Si(100)-p(2×2) + 8.5 H/nm², adsorbed on the bare buckled-dimer surface, removal of one surface atom as SiH4(g), cell area 1.18 nm²; rev-vdW-DF2//r2SCAN+rVV10 (remark: not checked against measurements; a rebuilt layer, which a real surface needn't reach; an upper bound); removal energy at the easiest site found, with any ligands taken from the surface 4.19 eV